Calculated properties

HSE06 gives Rh8La3Sr in R3m a density of states within about 0.4 eV of the Fermi level of 0.497 states/eV per atom.
LDA gives the Cu_Zn defect in GaZn2Ag in P4/mmm (1/16 substitution) (remark: doubtful: the k-mesh, or the interpolation on it, may be too coarse) a density of states within about 0.4 eV of the Fermi level of 0.257 states/eV per atom.
GGA-PBEsol predicts that AuMgBa in P-6m2 has a density of states within about 0.4 eV of the Fermi level of 0.717 states/eV per atom.
vdW-DF3-opt1 predicts that fluorite-type In2Pt has a density of states within about 0.4 eV of the Fermi level of 0.390 states/eV per atom.